BNU2 (No. 11) by r2SCAN => density 14.64 g/cm³, decomposition energy (negative if stable) 212 meV/atom, E_coh 6.25 eV atom⁻¹, DOS(EF) 0.97 per eV per atom
barium copper selenide BaCuSe2 (No. 129) by r2SCAN => ΔEf -1.16 eV atom⁻¹